compound	case	method	result
gaseous GaH(OH2)⁻	doublet, in loosely held pieces, anion of: aquahydridogallium	ωB97X-D3(BJ)	d_min(Ga–H) 1.736 angstrom; Ga–O distance 3.602 angstrom
gaseous GaH2(OEt)⁻	doublet, anion of: ethoxodihydridogallium	ωB97X-D3(BJ)	minimum center–ligand bond length r(Ga–H) 1.614 angstrom; largest Ga–H separation between centre and ligand 1.627 angstrom; Ga–O distance 1.891 angstrom; θ_H-Ga-H 115 °; H-Ga-O bond angle (min.) 106 °; largest H–Ga–O bond angle 107 °